First-principles data

Crystal	Case	Functional	Remark	d_min(Si-C) across the interface [Å]	Shortest Si-Si distance across the interface [Å]	d_min(W-C) across the interface [Å]	d_min(W-Si) across the interface [Å]
coincidence interface of tetragonal WSi2(110) with Si-terminated 3C-SiC(111)	lattices matched 4:9 by surface cells, in-plane rotation 0.2°, SiC lattice strained to fit by -1.7% and -2.5%	DFT (r2SCAN)	an idealized interface	3.12	2.34	3.35	2.52